First-principles data

hydroxylated wurtzite ZnO(0001), with 5.6 bridging OH per nm², surface Zn atom (bonded to 5 O; 1.0 Å below the adsorbate-free surface's top heavy atom; one of 2 alike) beside the adsorbed product of the step OH* + aniline → NHPh* + H2O, coverage 0.92 per nm² | HSE06 ΔSCF on r2SCAN+rVV10 geometries (remark: the slab has an unscreened polarization field; the slab's own field lowers the top's lines by roughly 0.2 eV against the substrate's; the product may have lower forms) | Zn 2p3/2 BE shift from the substrate signal: 0.14 eV
organosilicate glass (SiCOH) with CH3/Si = 1 (Si₂₂C₂₂O₃₃H₆₆ model), one He atom | transition-state theory on r2SCAN+rVV10 (remark: not checked against measurements; the glass is a bond-switching model; uncertain by an order of magnitude or more; a real film may be far more permeable; in some cells the top is approximate, as no saddle converged) | lg P at 25 °C (permeability P in mol/(m·s·Pa), dilute permeant, median over 5 cells): -16.4 | lg P at 200 °C (permeability P in mol/(m·s·Pa), dilute permeant, median over 5 cells): -15.1 | lg P at 400 °C (permeability P in mol/(m·s·Pa), dilute permeant, median over 5 cells): -14.4